Calculated properties

- Tl<sub>2</sub>SrCr<sub>2</sub>O<sub>8</sub> in R-3m: r2SCAN elastic shear modulus 7.7 GPa, elastic modulus (E) 21.8 GPa, Poisson ratio (ν) 0.41, calculated density 5.89 g cm⁻³, bulk modulus −V(∂P/∂V) 39.9 GPa, elastic anisotropy index Aᵁ 4.9
- VPd<sub>6</sub>Ag in P4/mmm: r2SCAN elastic shear modulus 56.6 GPa, elastic modulus (E) 153 GPa, Poisson ratio (ν) 0.35, calculated density 11.1 g cm⁻³, bulk modulus −V(∂P/∂V) 171 GPa, elastic anisotropy index Aᵁ 1.6
- Zr6IrSb2 in P-62m: r2SCAN elastic shear modulus 67.8 GPa, elastic modulus (E) 173 GPa, Poisson ratio (ν) 0.27, calculated density 8.30 g cm⁻³, bulk modulus −V(∂P/∂V) 126 GPa, elastic anisotropy index Aᵁ 0.11
- HfTa<sub>2</sub>AlC<sub>2</sub> in P6<sub>3</sub>/mmc: r2SCAN elastic shear modulus 155 GPa, elastic modulus (E) 375 GPa, Poisson ratio (ν) 0.21, calculated density 11.9 g cm⁻³, bulk modulus −V(∂P/∂V) 216 GPa, elastic anisotropy index Aᵁ 0.07
- Ba<sub>2</sub>NiAs<sub>2</sub> in C2/m: r2SCAN+rVV10 elastic shear modulus 28.9 GPa, elastic modulus (E) 73.0 GPa, Poisson ratio (ν) 0.26, calculated density 5.91 g cm⁻³, bulk modulus −V(∂P/∂V) 50.9 GPa, elastic anisotropy index Aᵁ 0.18
- HfNbZn<sub>4</sub> in F-43m: r2SCAN elastic shear modulus 79.6 GPa, elastic modulus (E) 200 GPa, Poisson ratio (ν) 0.26, calculated density 9.55 g cm⁻³, bulk modulus −V(∂P/∂V) 136 GPa, elastic anisotropy index Aᵁ 0.01
- MgRhCuZn in Pmmm: r2SCAN elastic shear modulus 60.0 GPa, elastic modulus (E) 156 GPa, Poisson ratio (ν) 0.30, calculated density 7.77 g cm⁻³, bulk modulus −V(∂P/∂V) 132 GPa, elastic anisotropy index Aᵁ 1.6
- La3MnGa3 in C2/m: r2SCAN elastic shear modulus 26.6 GPa, elastic modulus (E) 68.0 GPa, Poisson ratio (ν) 0.28, calculated density 6.25 g cm⁻³, bulk modulus −V(∂P/∂V) 50.9 GPa, elastic anisotropy index Aᵁ 0.90
- Ta3WMn4 in Pmmm: r2SCAN elastic shear modulus 133 GPa, elastic modulus (E) 343 GPa, Poisson ratio (ν) 0.29, calculated density 14.2 g cm⁻³, bulk modulus −V(∂P/∂V) 268 GPa, elastic anisotropy index Aᵁ 0.32
- Ti<sub>4</sub>MnFe in P4/mmm: r2SCAN elastic shear modulus 67.1 GPa, elastic modulus (E) 171 GPa, Poisson ratio (ν) 0.28, calculated density 5.66 g cm⁻³, bulk modulus −V(∂P/∂V) 128 GPa, elastic anisotropy index Aᵁ 0.36
- Ca<sub>3</sub>Mg<sub>2</sub>Zn in P4/mmm: r2SCAN elastic shear modulus 16.6 GPa, elastic modulus (E) 41.8 GPa, Poisson ratio (ν) 0.26, calculated density 2.24 g cm⁻³, bulk modulus −V(∂P/∂V) 28.7 GPa, elastic anisotropy index Aᵁ 3.0
- LaVN<sub>3</sub> in P1: r2SCAN elastic shear modulus 69.3 GPa, elastic modulus (E) 177 GPa, Poisson ratio (ν) 0.27, calculated density 5.98 g cm⁻³, bulk modulus −V(∂P/∂V) 116 GPa, elastic anisotropy index Aᵁ 1.5